- GaN, substitutional manganese impurity at the gallium site complexed with the hydrogen interstitial, charge 0, spin 5/2, about C3v symmetry, nucleus: Ga with 4 N at 1.94 to 1.99 Å, 4.46 Å from the atom with the most spin: r2SCAN on HSE06 geometries CQ(⁶⁹Ga) 9.93 MHz, site spin magnetisation (Voronoi-cell integration) 0.015 electrons